According to r2SCAN+rVV10, TlAgCu2S2 (space group #12) has a formation enthalpy of -0.26 eV per atom.